| Crystal | Case | Theory | Average internal parameter u |
|---|---|---|---|
| GaN (wurtzite), Be content 16.7% and Si content 16.7% of cation sites | 0 GPa, Ga32Be8Si8N48 quasirandom supercell, single configuration | r2SCAN+rVV10 | 0.3765 |